Simulation summary

B in a void of the film (site 1, with 3 Ti and 5 Ge as neighbours) at a contact of amorphous Ti0.50Ge0.50 on Ge, sample 2 was studied in a tunnelling model on HSE06+SOC, where its decimal logarithm of the specific contact resistivity in ohm cm² equals -9.06.
Within r2SCAN (VASP, four layers), oxygen on a monolayer of Ni on Os(0001) at -3% strain (remark: may be unconverged) is found to have a Φ(1/4 ML) − Φ(clean) of 0.79 eV.
the B-for-Si substitution in layer 1 of a-Co$_{0.50}$Si$_{0.50}$/Si interface sample 1 (site 2, NN: 3 Co + 4 Si) was studied in a tunnelling model on HSE06 (our DFT code, unrelaxed), where its decimal logarithm of the specific contact resistivity in ohm cm² equals -9.11.
Within PET-MAD (a learned potential), Zr migration along the Si⁰-Si³⁺-O path at the Si(001)/SiO$_{2}$ interface under -1.5% strain (model B, entry 5, Si-Si bond length 2.34 Å, Si-O-Si bond angle 137°) is found to have a net energy change on hopping of -0.654 eV and an energy barrier for the hop of 0.202 eV.